Simulation summary

We ran DFT-HSE06 on a regular O atom (as a self-trapping site) near the interface of amorphous HfO2 on amorphous InGaZn4O7 (3.6 Å into the amorphous HfO2 from interface 2, at a site bonded to 3 Hf) (remark: one site in one model; this method missed its lab check) and found that its 17O isotropic hyperfine interaction at the main spin-bearing atom, charge state +1 is -51.2 MHz.